{"formula": "CaAgGaAl2", "sg": "I4mm, No. 107", "xc": "PBEsol", "resistivity at 300 K [μΩ cm]": 12.6}
{"formula": "ZrFe4Pd", "sg": "F-43m", "xc": "HSE06", "remark": "without LO-TO splitting", "top optical phonon [cm⁻¹]": 369}